DFT results

crystal	space group	system	functional	remark	result
Pb5SnS2Te4	Pm, #6	-3.6% biaxial strain parallel to (100)	DFT-r2SCAN	without LO-TO splitting	top zone-centre optical mode 191 cm-1
YSc2InN4	Cmmm, #65	+1% biaxial strain parallel to (001)	PET-OMAD-S (machine-learned potential)	-	lowest optical phonon frequency at Γ (imaginary shown as negative) 112.3 cm-1